DFT results

DFT-HSE06 predicts that the (100) surface of IrSbS (Pca2<sub>1</sub>, orthorhombic) (12.1 Å film) has a calculated band gap of 0.79 eV.
PET-OMat-S (machine-learned potential) predicts that Ti<sub>5</sub>Ru<sub>4</sub>Ga (P4/mmm, tetragonal) has a C<sub>44</sub> of 85.55 GPa, a VRH Poisson's ratio of 0.293, a longitudinal sound speed in the polycrystalline material of 6.077 km/s, a transverse sound velocity v<sub>t</sub> of the polycrystalline aggregate of 3.290 km/s and a Debye temperature from elastic constants of 444.7 K.
DFT-r2SCAN gives Mg replacing Zn (MgZn) (site 2 of 2) in CaZn (P6<sub>3</sub>/mmc, hexagonal) (1 in 16) (remark: doubtful: two programs disagree under PBEsol) a lattice parameter c of 14.09 Å.
PET-MAD-S 1.6 (machine-learned potential) gives B4PAs2Sb (Cm) a ΔE<sub>f</sub> of -0.04 eV/atom.
PET-OMat-S+D3(BJ) (machine-learned potential) gives Sn replacing Bi (SnBi) in Mg<sub>2</sub>ScBiO<sub>6</sub> (R3, rhombohedral) (1 in 4) a substitution energy of -1.12 eV.
HSEsol predicts that the (100) surface of SrCoNiP<sub>2</sub> (I-4m2, tetragonal) (5.7 Å film) has a DOS near E<sub>F</sub> (about ±0.2 eV) of 0.178 states/eV per atom, a spin polarization P close to the Fermi level of -6.10 % and a max. atomic spin moment m<sub>s</sub> of 1.532 μB.
DFT-PBEsol gives V<sub>2</sub>W (P6<sub>3</sub>/mmc, hexagonal) (remark: without LO-TO splitting) a highest-frequency Γ mode without LO–TO splitting of 430 1/cm.
r2SCAN+SOC gives the (010) surface of LaY<sub>5</sub>As<sub>6</sub> (C2/m, monoclinic) (6.2 Å film) a DOS near E<sub>F</sub> (about ±0.2 eV) of 0.412 states/eV per atom.
SevenNet-l3i5 (machine-learned potential) gives Ga<sub>4</sub>AlP<sub>4</sub>Sb (Cm, monoclinic) a lowest zone-center optical phonon frequency (negative if imaginary) of 67.46 1/cm.
PBEsol+DMFT gives the (010) surface of YNiZn<sub>3</sub> (P2<sub>1</sub>/m, monoclinic) (6.0 Å film) a calculated band gap of 0.00 eV.
DFT (LDA) gives the (101) surface of La<sub>2</sub>BiTe (I4<sub>1</sub>/amd, tetragonal) (11.6 Å film) a work function Φ of 3.52 eV.
vdW-DF2 gives a two-dimensional crystal of KSnFBr<sub>2</sub> (P2<sub>1</sub>/m, monoclinic) (1 layer) an electron band mass of 0.45 m0.
DFT-HSE06 gives the (10-10) surface of Ni<sub>2</sub>Cu<sub>7</sub> (P-31m, trigonal) (3.7 Å film) a magnetic moment of 0.22 μ_B/atom.
HISS predicts that the (110) surface of GaAl2P3 (C2221) (5.2 Å film) has a calculated direct gap E<sub>g</sub>,dir of 2.806 eV.
vdW-DF-C09 predicts that C replacing N (CN) (site 7 of 8) in Hf<sub>6</sub>ZrNbN<sub>8</sub> (P3m1, trigonal) (4.17% C) has a DOS near E<sub>F</sub> (about ±0.4 eV) of 0.264 states/eV per atom.
DFT-PBEsol predicts that MgFeRhPt (F-43m, cubic) has a DOS near E<sub>F</sub> (about ±0.4 eV) of 0.873 states/eV per atom, a spin polarization P close to the Fermi level of -74.27 % and a max. atomic spin moment m<sub>s</sub> of 3.243 μB.
rVV10 gives a neutral Mo vacancy (site 3 of 3) in TiMo3S6Te2 (P1) (24-atom cell) (remark: doubtful: it relaxed to a cell whose proportions differ from the given one's by over 8%) a DOS near E<sub>F</sub> (about ±0.4 eV) of 0.606 states/eV per atom.
r2SCAN+rVV10 predicts that the (11-20) surface of BaRuPtO<sub>6</sub> (P312, trigonal) (5.3 Å film) has a calculated direct gap E<sub>g</sub>,dir of 0.600 eV.
DFT-r2SCAN gives Fe<sub>3</sub>In<sub>4</sub> (C2/m, monoclinic) an average volume per atom of 18.0 A^3/atom.
DFT-PBEsol gives Cu<sub>2</sub>SiSSe<sub>2</sub> (Cmc2<sub>1</sub>, orthorhombic) an average volume per atom of 19.2 A^3/atom.
DFT-HSE06 predicts that AuCu<sub>6</sub>Sn<sub>5</sub> (Pm, monoclinic) has a DOS near E<sub>F</sub> (about ±0.4 eV) of 0.309 states/eV per atom.
HSE12 predicts that Ge replacing Si (GeSi) (site 2 of 2) in CaPd<sub>3</sub>Si<sub>2</sub> (Imm2, orthorhombic) (1 in 12) has a DOS near E<sub>F</sub> (about ±0.4 eV) of 0.266 states/eV per atom.
DFT-HSE06 predicts that a neutral Ti vacancy defect (VTi) in TiNb<sub>2</sub>Pt (P4<sub>2</sub>/mmc, tetragonal) (32-atom cell) has a DOS near E<sub>F</sub> (about ±0.4 eV) of 0.602 states/eV per atom.
r2SCAN+D3(BJ) gives a neutral Pd vacancy (11-fold site) in Pd7AlGe2 (I4/mmm) (30-atom cell, from the pure elements) an energy of formation of 1.55 eV.